With PBEsol, we obtain for In8Sb2AsP3 (space group Pm) (remark: without LO-TO splitting) a highest zone-center phonon frequency of 246 cm-1.
With PBEsol, we obtain for AlBN2 (space group R3m) (remark: without LO-TO splitting) a highest zone-center phonon frequency of 1022 cm-1.